crystal; space group; method; result
AuVF6; R-3; TM; electron band mass 3.17 m_e
Ru6PtPd; Fm-3m; PBEsol; enthalpy of formation 0.14 eV atom⁻¹
IrNiFe2Ag3; Cm; SevenNet-l3i5 (machine-learned potential); "Hill shear modulus 34.25 GPa; modulus of elasticity (Hill average) 95.03 GPa; polycrystalline Poisson's ratio ν (Hill average) 0.388; polycrystalline P-wave velocity 4.132 km s⁻¹; transverse elastic wave velocity in the polycrystal 1.770 km s⁻¹; θD from elastic constants 242.1 K"
Co2AuSn4; R-3m; PET-OMat-S (machine-learned potential); lowest zone-center optical phonon frequency (negative if imaginary) 67.75 cm⁻¹